| Crystal | Case | Functional | Average DOS within approximately ±0.4 eV of the Fermi level [states/eV per atom] |
|---|---|---|---|
| rock-salt scandium nitride | Hf-for-Sc substitution (Hf_Sc), 12.5% Hf-doped | optB88-vdW | 0.107 |